Simulation summary

Formula  Theory  Result
Σ = 13 (510) boundary in copper  DFT-r2SCAN  grain-boundary energy γ_GB 0.954 J/m2; GB excess volume 0.253 Å; specific resistance 0.109 fΩ m²
clean Mo Σ3(112) GB  DFT-r2SCAN  grain-boundary energy γ_GB 0.678 J/m2; GB excess volume 0.0680 Å; specific resistance 0.586 fΩ m²
(10-11) ruthenium grain boundary  r²SCAN (VASP, on a learned potential's structure, cutoff ev: 450, mesh ang: 45, semicore: True)  grain-boundary energy γ_GB 0.581 J/m2